scandium trialuminide (Pm-3m), freestanding (110) thin film (t = 0.72 nm), ordered array of 4.2 chlorine adatoms per nm² on the upper face of 5 atomic layers ending in aluminum on both sides
functional: PBEsol on rescaled r2SCAN geometries
DOS at E_F per conductor atom: 0.405 states/(eV atom)

elemental rhodium (Fm-3m), freestanding (110) thin film (t = 0.67 nm), 5 monolayers
functional: PBEsol on rescaled r2SCAN geometries
remark: functionals differ widely on its moments
Fermi-level DOS per atom: 2.05 states/(eV atom)

titanium disilicide (Cmcm), randomly distributed Ti vacancies, concentration 18% on the titanium sublattice, 6.1 per 100 sites overall
functional: LDA on PBEsol geometries
Fermi-level DOS per atom: 0.33 states/(eV atom)

nickel monosilicide (Pnma), randomly distributed substitutional P on Si sites, concentration 6% on the silicon sublattice, 3.1 per 100 sites overall
functional: r2SCAN on PBEsol geometries
Fermi-level DOS per atom: 0.28 states/(eV atom)

RuAl (Pm-3m), randomly placed Cu atoms on Ru sites, 2.8 per 100 lattice sites, or 6% of the Ru sites
functional: r2SCAN on PBEsol geometries
Fermi-level DOS per atom: 0.70 states/(eV atom)

PtAl (P213), free-standing 0.48 nm diameter [100] nanowire, 6 atoms per repeat, as Al3Pt3
functional: PBEsol + non-self-consistent spin-orbit coupling on rescaled r2SCAN geometries
remark: partly reconstructed from the ideal cut
Fermi-level DOS per atom: 0.483 states/(eV atom)

iridium (Fm-3m), randomly distributed H interstitials, concentration of 5.8 per 100 host sites
functional: r2SCAN on PBEsol geometries
Fermi-level DOS per atom: 0.82 states/(eV atom)

AlIr (Pm-3m), free-standing wire, 1.33 nm across and running along [111],, Al27Ir27 per period, 54 atoms in total
functional: r2SCAN meta-GGA
remark: magnetic here, unlike the bulk, perhaps spuriously; functionals differ widely on its moments; its moments gain little, and may vanish with more k-points
Fermi-level DOS per atom: 0.517 states/(eV atom)

nickel disilicide (Fm-3m), freestanding (111) thin film (t = 4.04 nm), 39 atomic layers thick, Si surface and Ni subsurface layers on each side, 0.78 Å apart before relaxation
functional: PBEsol on rescaled r2SCAN geometries
Fermi-level DOS per atom: 0.307 states/(eV atom)

tantalum heminitride (P-3m1), randomly distributed substitutional Ti on Ta sites, concentration 18% on the tantalum sublattice, 12.1 per 100 sites overall
functional: r2SCAN on PBEsol geometries
Fermi-level DOS per atom: 0.42 states/(eV atom)

WC (P-6m2), free-standing 0.43 nm diameter [2-1-10] nanowire, 4 atoms per repeat, as W2C2
functional: PBEsol on rescaled r2SCAN geometries
remark: partly reconstructed from the ideal cut
Fermi-level DOS per atom: 0.442 states/(eV atom)

cobalt disilicide (Fm-3m), randomly distributed substitutional B on Si sites, concentration 9% on the silicon sublattice, 5.8 per 100 sites overall
functional: LDA on PBEsol geometries
remark: many defects may have changed form on relaxing
Fermi-level DOS per atom: 0.32 states/(eV atom)

rhodium monosilicide (P213), free-standing wire, 1.15 nm across and running along [100],, Rh19Si19 per period, 38 atoms in total
functional: PBEsol + non-self-consistent spin-orbit coupling on rescaled r2SCAN geometries
Fermi-level DOS per atom: 0.454 states/(eV atom)

columbium (Im-3m), free-standing wire, 0.63 nm across and running along [110],, 8 atoms per unit cell
functional: PBEsol on rescaled r2SCAN geometries
Fermi-level DOS per atom: 0.770 states/(eV atom)

moly disilicide (I4/mmm), freestanding (110) thin film (t = 1.13 nm), 5 atomic planes, ordered array of 5.6 N adatoms per nm² on the upper surface
functional: RPBE on rescaled r2SCAN geometries
DOS at E_F per conductor atom: 0.330 states/(eV atom)

molybdenum monophosphide (P-6m2), freestanding (10-10) thin film (t = 1.12 nm), 8 atomic layers thick, inequivalent surfaces, P-terminated top covered by an ordered nitrogen overlayer at 9.7 atoms nm⁻²
functional: r2SCAN meta-GGA
remark: the adsorbed layer is unstable against desorbing as molecules
DOS at E_F per conductor atom: 0.453 states/(eV atom)

gold (Fm-3m), freestanding (100) thin film (t = 0.41 nm), 2 monolayers
functional: PBEsol on rescaled r2SCAN geometries
Fermi-level DOS per atom: 0.331 states/(eV atom)

RhAl (Pm-3m), randomly placed interstitial O atoms, 11.8 per 100 lattice sites
functional: GGA-PBEsol
remark: not fully relaxed
Fermi-level DOS per atom: 0.31 states/(eV atom)

copper (Fm-3m), freestanding (110) thin film (t = 0.76 nm), 6 atomic planes, ordered array of 5.5 Cl adatoms per nm² on the upper surface
functional: RPBE on rescaled r2SCAN geometries
DOS at E_F per conductor atom: 0.330 states/(eV atom)

platinum (Fm-3m), free-standing wire, 0.46 nm across and running along [110],, 3 atoms per unit cell
functional: GGA-PBEsol
remark: functionals differ widely on its moments; its moments gain little, and may vanish with more k-points
Fermi-level DOS per atom: 2.20 states/(eV atom)

nickel monoaluminide (Pm-3m), randomly distributed N interstitials, concentration of 6.1 per 100 host sites
functional: GGA-PBEsol
Fermi-level DOS per atom: 0.37 states/(eV atom)

titanium monoaluminide (P4/mmm), randomly distributed substitutional Al on Ti sites, concentration 12% on the titanium sublattice, 5.9 per 100 sites overall
functional: r2SCAN on PBEsol geometries
Fermi-level DOS per atom: 0.64 states/(eV atom)

copper dialuminide (I4/mcm), freestanding (110) thin film (t = 1.84 nm), 17 atomic planes, both surfaces truncated at the Al plane 1.35 Å above the next Al plane, ordered array of 4.9 H adatoms per nm² on the upper surface
functional: r2SCAN meta-GGA
DOS at E_F per conductor atom: 0.315 states/(eV atom)

titanium monosilicide (Pnma), randomly distributed O interstitials, concentration of 3.1 per 100 host sites
functional: r2SCAN on PBEsol geometries
Fermi-level DOS per atom: 0.31 states/(eV atom)

elemental ruthenium (P63/mmc), freestanding (0001) thin film (t = 1.07 nm), 5 monolayers
functional: PBEsol on rescaled r2SCAN geometries
Fermi-level DOS per atom: 1.19 states/(eV atom)

tantalum(IV) carbide (Fm-3m), randomly distributed C vacancies, concentration 6% on the carbon sublattice, 2.9 per 100 sites overall
functional: LDA on PBEsol geometries
Fermi-level DOS per atom: 0.31 states/(eV atom)

structurally amorphous W60N15O25, amorphized by a melt-quench cycle
functional: GGA-PBEsol
remark: its elements have begun to separate, so it may depend on the cell's size; a learned potential made the glass
DOS(E_F): 0.43 states/(eV atom)

CoAl (Pm-3m), randomly placed Al atoms on Co sites, 2.8 per 100 lattice sites, or 6% of the Co sites
functional: r2SCAN on PBEsol geometries
Fermi-level DOS per atom: 0.44 states/(eV atom)

hafnium(III) nitride (Fm-3m), randomly distributed substitutional C on N sites, concentration 24% on the nitrogen sublattice, 12.0 per 100 sites overall
functional: LDA on PBEsol geometries
Fermi-level DOS per atom: 0.27 states/(eV atom)

elemental tantalum (Im-3m), free-standing wire, 0.46 nm across and running along [100],, 3 atoms per unit cell
functional: RPBE on rescaled r2SCAN geometries
remark: functionals differ widely on its moments
Fermi-level DOS per atom: 1.35 states/(eV atom)

aluminium (Fm-3m), free-standing wire, 0.46 nm across and running along [110],, 3 atoms per unit cell
functional: RPBE on rescaled r2SCAN geometries
Fermi-level DOS per atom: 0.961 states/(eV atom)

zirconium trialuminide (I4/mmm), disorder due to antisite defects, D0_23 structure, long-range order parameter S = 0.74 (1 = ordered, 0 = random)
functional: GGA-PBEsol
Fermi-level DOS per atom: 0.41 states/(eV atom)
energy per atom relative to the perfect crystal: 0.150 eV per atom